| Compound | System | Functional | Remark | Result |
|---|---|---|---|---|
| interstitial hydrogen in amorphous gallium zinc oxide (Ga:Zn = 2:1) | 168-atom cell, configuration 7, Fermi energy at the conduction band edge, ½H2 reference | HSE06 (relaxed in HSE06) | a learned potential made the glass; not checked against measurements; includes a lasting rearrangement of the glass | formation energy at the most stable site (charge -1, as a hydroxyl beside two trapped electrons) 0.00 eV |
| an adlayer of CH3C on Si-terminated C54-TiSi2(111) | 1.36 nm² cell | rev-vdW-DF2 | not checked against measurements; the surface itself rearranges | mean formation energy per adsorbate (7.3 per nm², against CH4(g) and H2(g)) 1.99 eV; mean formation energy per adsorbate (9.5 per nm², against CH4(g) and H2(g)) 2.20 eV; mean formation energy per adsorbate (11.0 per nm², against CH4(g) and H2(g)) 2.48 eV |
| bare (111)-oriented copper surface | O atom (bonded to Mo) of intact adsorbed MoO2Cl2, adsorbed at a surface density of 1.14 × 10¹⁴ per cm² | PBEsol ΔSCF on r2SCAN+rVV10 geometries | its lab check passed, but had no case like this; partly dissociated, with a bond stretched by over 18%; at best metastable, as a reacted form is lower | core-level O 1s binding energy (from the Fermi level, calibrated to one measured line) 529.99 eV |
| gaseous c-C4F8O⁺ | doublet, cation of: octafluorotetrahydrofuran | ωB97X-D3(BJ) | - | shortest C-F bond length 1.280 Å; longest C-F bond length 1.326 Å; shortest C-O bond length 1.306 Å; longest C-O bond length 1.454 Å; shortest C-C bond length 1.578 Å; longest C-C bond length 2.039 Å |